PtNiCu3 [Imm2], (010)-oriented surface, d_slab = 5.3 Å by r2SCAN+rVV10 -> WF 4.96 eV
Y2Ni4AuAs3 [P-4m2], neutral antisite yttrium on the nickel sublattice (site 1 of 3), periodic cell with 30 atoms by r2SCAN meta-GGA -> mean outward displacement of first-shell atoms from the defect site 0.263 Å, largest host-atom relaxation distance 0.265 Å
BeHg3S4 [P-43m] by DFT (PBEsol) -> E_form -0.40 eV per atom
MgFe2 [P63/mmc], (10-10)-oriented surface, d_slab = 12.4 Å by MGGAC -> magnetic moment per atom 1.75 μ_B/atom
spinel CdIn2O4 by TPSS -> theoretical bandgap 1.16 eV
zincblende ZnSe by r2SCAN+rVV10 -> theoretical widest band gap in the vicinity of the Fermi level 1.881 eV, theoretical energy gap between occupied and unoccupied states 1.881 eV; vs experiment: band gap 2.8 eV (cubic)
Mg2TiGa [P4/mmm], substitutional scandium on the titanium site, 1/8 substitution by r2SCAN meta-GGA -> ΔE_sub -0.61 eV
La5Pb3Se [P63/mcm], neutral native selenium interstitial, periodic cell with 36 atoms by rev-vdW-DF2 -> DOS near E_F (about ±0.4 eV) 0.672 states/eV per atom
HfZr2 [P6/mmm], (10-10)-oriented surface, d_slab = 8.6 Å by BLYP -> theoretical bandgap 0.00 eV; vs experiment: bulk HfZr2 (phase not stated): band gap 0 eV (a metal, no gap)
Y2Ir3Si5 [C2/c], substitutional zinc on the silicon site (site 3 of 3), 1/20 substitution by HSE06 hybrid DFT -> ΔE_sub 0.87 eV
SrRh2B2N [I4/mmm], neutral N vacancy, 30-atom cell, from the pure elements by TM (remark: doubtful: it includes the strain energy of another functional's geometry) -> formation energy 1.79 eV
SrAg3Ga2 [P6/mmm], neutral native strontium interstitial, supercell size: 36 atoms, reference: pure elements by WC (remark: doubtful: it includes the strain energy of another functional's geometry) -> formation energy 1.43 eV
In3AlPSb3 [R3m] by PET-OMAD-S (machine-learned potential) -> E_form -0.08 eV per atom
HfTiAsP [P-3m1], substitutional antimony on the arsenic site, 1/8 substitution by HSE06 hybrid DFT -> DOS near E_F (about ±0.4 eV) 0.247 states/eV per atom
Yb8AlPt7Bi8 [P-4m2], widely separated impurity pair by MACE-MPA-0 (machine-learned potential) -> energy change ΔE on forming the pair from isolated defects 0.042 eV
IrIn2 [Fm-3m], neutral native indium interstitial, 24-atom cell, Ir-rich growth conditions by DFT (PBEsol) -> formation energy 0.95 eV